First-principles data

r2SCAN+rVV10 run on CsTlFe2Se4 (Cm) finished: heat of formation = -0.71 eV/atom
GGA-PBE run on AuNa7 (Fm-3m) finished: heat of formation = -0.04 eV/atom
r²SCAN run on Co9Fe8Y2 (P6/mmm) finished: average volume per atom = 13.2 Å^3/atom
r²SCAN run on fergusonite TaYbO4 (C2/c) finished: heat of formation = -3.37 eV/atom
r²SCAN run on Al2CaC2 (P-3m1) finished: density = 3.02 g cm⁻³, E_coh = 5.26 eV/atom
r2SCAN+U run on CrTiSiO5 (C2) finished: density = 3.82 g cm⁻³, energy above the convex hull of competing phases = 8 meV per atom
r2SCAN+rVV10 run on La2SbAs (R-3m) finished: net magnetic moment μ = 0.00 μB per atom
r²SCAN run on Be2ZnN2 (P42/nmc) finished: calculated minimum direct band gap = 3.30 eV
r²SCAN run on Mn6PtGa (P4/mmm) finished: heat of formation = -0.30 eV/atom
r²SCAN run on BeTl2Br4 (P42/mcm) finished: heat of formation = -1.05 eV/atom
r²SCAN run on KTeO3 (Ima2) finished: net magnetic moment μ = 0.00 μB per atom
HSEsol run on K4HfS4 (P-43m) finished: heat of formation = -1.25 eV/atom
r²SCAN run on Zn4Ag3Ru2Sc3 (P4/mmm) finished: incompressibility = 114 GPa
r²SCAN run on Pt4RbSi (Cmcm), NM calculation finished: heat of formation = -0.45 eV/atom
r2SCAN+U run on Co3BO6 (P21) finished: maximum local magnetic moment = 2.69 μ_B, saturation magnetization = 0.00 T, energy of the lowest non-ferromagnetic order relative to the ferromagnetic state = -15 meV per magnetic atom
GGA-PBE run on ScW5Pt2 (P4/mmm) finished: average volume per atom = 16.8 Å^3/atom